Computed values

Calculations on Pb2Mg2S3Se [R3m] with PBEsol yield an atomic volume of 22.2 Å3/atom.
Calculations on AgLuOSe [#129] with PBEsol yield an atomic volume of 17.1 Å3/atom.
With r2SCAN, we obtain for Ru5Ti3 [#123] an atomic volume of 14.3 Å3/atom.
With PET-OMat-S (machine-learned potential), we obtain for MnCu5As [P4/mmm] an atomic volume of 13.9 Å3/atom.